Q: What does GGA-PBEsol give for the (001) surface of Ta2TiO6 (P42/mnm) (17.8 Å film)?
A: The N(E) within ~0.2 eV of EF is 0.445 states/eV per atom, the spin polarisation of the electronic states near the Fermi level is 38.02 % and the largest local magnetic moment (spin contribution) is 0.553 Bohr magnetons.

Task: estimate the GGA-PBEsol result for the (0001) facet of Fe-Pt-Pd compound Fe9PtPd2 (P-3m1) (12.7 Å film).
Answer: N(E) within ~0.2 eV of EF 1.147 states/eV per atom, spin polarisation of the electronic states near the Fermi level -67.14 % and largest local magnetic moment (spin contribution) 2.853 Bohr magnetons

Task: estimate the r²SCAN result for ordered Sr0.5Ca0.5AuSn (11-20) (P-3m1) (9.6 Å film).
Answer: N(E) within ~0.2 eV of EF 0.369 states/eV per atom

Task: estimate the BEEF-vdW result for the (1 0 0) facet of GdNi4As2 (gadolinium nickel arsenide) (P42/mnm) (7.2 Å film).
Answer: N(E) within ~0.2 eV of EF 1.062 states/eV per atom, spin polarisation of the electronic states near the Fermi level -6.52 % and largest local magnetic moment (spin contribution) 6.758 Bohr magnetons